First-principles data

* diamond-cubic Ge (space group Fd-3m), C_Ge-Ga_Ge, at the measured lattice, charge -1, atom: Ge with 1 C at 2.07 Å and 3 Ge at 2.49 to 2.51 Å, 2.1 Å from the defect: DFT-r2SCAN QTAIM atomic charge of Ge in the ground state 0.35 e, shift in the QTAIM atomic charge of Ge from its value in the defect-free crystal 0.35 e